Calculations on orthorhombic RhCu₅Al₆ (010) (Cmmm) (18.9 Å film) with HISS yield a density of states within about 0.2 eV of the Fermi level of 0.176 states/eV per atom.
Calculations on the (100) surface of La2Au2Ga (P4/mbm) (15.7 Å film) with PBEsol yield a density of states within about 0.2 eV of the Fermi level of 0.831 states/eV per atom.
Calculations on the (11-20) surface of InAlNSb (P3m1) (5.8 Å film) with TM yield a density of states within about 0.2 eV of the Fermi level of 0.085 states/eV per atom.
Calculations on rhombohedral SrMgPd₂ (R3̄m) with N12 yield a density of states within about 0.2 eV of the Fermi level of 0.421 states/eV per atom and a mean Fermi velocity of 6.194 10⁵ m/s.
Calculations on tetragonal Au₂Ag (001) (I4/mmm) (12.3 Å film) with optB86b-vdW (remark: doubtful: the k-mesh, or the interpolation on it, may be too coarse) yield a density of states within about 0.2 eV of the Fermi level of 0.303 states/eV per atom.
With HSE06, we obtain for a film, in (001) orientation, of PtCu₂ (about 11 Å thick, with Fe for the outermost Cu) a density of states within about 0.2 eV of the Fermi level of 0.302 states/eV per atom, a spin polarisation near the Fermi level of -23.34 % and a largest spin moment on one atom of 3.723 μB.
Calculations on VRu3Si2 (P4/mmm) with r2SCAN yield a density of states within about 0.2 eV of the Fermi level of 0.378 states/eV per atom and a spin polarisation near the Fermi level of 41.14 %.
With HSE06, we obtain for tetragonal TiBi₄ (101) (P4/mcc) (8.9 Å film) (remark: doubtful: the average over energy may be far from the value at the Fermi level itself, and can even change the other way) a density of states within about 0.2 eV of the Fermi level of 0.400 states/eV per atom.
Calculations on tetragonal ZnAl₃ (110) (P4/mmm) (10.0 Å film) with HSE06 (remark: doubtful) yield a density of states within about 0.2 eV of the Fermi level of 0.280 states/eV per atom.
Calculations on tetragonal ErTiGe (001) (P4/nmm) (7.6 Å film) with r2SCAN yield a density of states within about 0.2 eV of the Fermi level of 2.001 states/eV per atom, a spin polarisation near the Fermi level of -88.79 % and a largest spin moment on one atom of 2.590 μB.
With HSE06, we obtain for the (110) surface of Hf3ZrC4 (P4/mmm) (6.9 Å film) a density of states within about 0.2 eV of the Fermi level of 0.108 states/eV per atom.
Calculations on the (100) surface of CaRh2Ge2 (P4/nmm) (6.3 Å film) with PBEsol yield a density of states within about 0.2 eV of the Fermi level of 0.525 states/eV per atom.
With HSE06, we obtain for orthorhombic Ti₂Pt₃ (010) (Cmcm) (4.7 Å film) a density of states within about 0.2 eV of the Fermi level of 0.537 states/eV per atom.
Calculations on cubic VWMoRu (110) (F4̄3m) (10.8 Å film) with LDA yield a density of states within about 0.2 eV of the Fermi level of 0.968 states/eV per atom.
With PBEsol, we obtain for tetragonal Hf₃Si₂ (101) (P4/mbm) (9.6 Å film) a density of states within about 0.2 eV of the Fermi level of 0.809 states/eV per atom.
Calculations on orthorhombic YNiAl₃ (010) (Pnma) (8.0 Å film) with LDA yield a density of states within about 0.2 eV of the Fermi level of 0.588 states/eV per atom.
Calculations on orthorhombic TiCoP (010) (Pnma) (3.5 Å film) with HSE06 yield a density of states within about 0.2 eV of the Fermi level of 0.615 states/eV per atom.
With PBEsol, we obtain for rhombohedral Pt₂NiSi₄ (R3̄m) a density of states within about 0.2 eV of the Fermi level of 0.344 states/eV per atom, a shear modulus (Hill average) of 44.17 GPa, a Young's modulus (Hill average) of 122.3 GPa, an elastic constant C11 of 220.9 GPa, an elastic constant C12 of 173.0 GPa and an elastic constant C13 of 112.0 GPa.
With r2SCAN, we obtain for BaIrGeO6 (P312) (remark: not the ground state; doubtful) a density of states within about 0.2 eV of the Fermi level of 0.192 states/eV per atom.
With rMS-RPBEl, we obtain for cubic VCr₂Mn (110) (F4̄3m) (10.0 Å film) (remark: doubtful: the run may have ended in a false, metastable or unconverged electronic or spin state) a density of states within about 0.2 eV of the Fermi level of 0.732 states/eV per atom, a spin polarisation near the Fermi level of 20.24 % and a largest spin moment on one atom of 3.692 μB.
Calculations on the (10-11) surface of Mg4Pt2Ag (R-3m) (11.5 Å film) with r²SCAN+SOC (remark: doubtful) yield a density of states within about 0.2 eV of the Fermi level of 0.345 states/eV per atom.
Calculations on tetragonal Y₂Pd₂Au (P4/mbm) with N12-SX (remark: doubtful) yield a density of states within about 0.2 eV of the Fermi level of 0.373 states/eV per atom.
With optPBE-vdW, we obtain for tetragonal PdAuAgIn (100) (I4̄m2) (4.2 Å film) a density of states within about 0.2 eV of the Fermi level of 0.370 states/eV per atom.
With LDA, we obtain for hexagonal Ti₃Ni₃GeSi₂ (101̄0) (P6̄2m) (15.8 Å film) a density of states within about 0.2 eV of the Fermi level of 0.746 states/eV per atom.
Calculations on tetragonal Ir₃CuAl₄ (110) (P4/mmm) (6.3 Å film) with PBEsol yield a density of states within about 0.2 eV of the Fermi level of 0.500 states/eV per atom.
With OFR2, we obtain for tetragonal Mg₃Y₂Sc (P4/mmm) a density of states within about 0.2 eV of the Fermi level of 1.202 states/eV per atom.
Calculations on trigonal TaNbCN (P3m1) with rev-vdW-DF2 yield a density of states within about 0.2 eV of the Fermi level of 0.510 states/eV per atom and a mean Fermi velocity of 3.791 10⁵ m/s.
Calculations on tetragonal La₃GeN (100) (P4/mbm) (7.0 Å film) with r2SCAN yield a density of states within about 0.2 eV of the Fermi level of 1.230 states/eV per atom.
Calculations on ZrTiPd (P4/mmm) with LDA yield a density of states within about 0.2 eV of the Fermi level of 0.773 states/eV per atom.
Calculations on the (10-10) surface of Au3Bi5Sb (P31m) (17.6 Å film) with r2SCAN yield a density of states within about 0.2 eV of the Fermi level of 0.474 states/eV per atom.
With LDA, we obtain for the (110) surface of Co5GeSi4 (P4/m) (13.6 Å film) a density of states within about 0.2 eV of the Fermi level of 0.461 states/eV per atom.
Calculations on the (100) surface of MgAgZn2 (I-4m2) (4.1 Å film) with r²SCAN+D3(BJ) (remark: doubtful) yield a density of states within about 0.2 eV of the Fermi level of 0.299 states/eV per atom.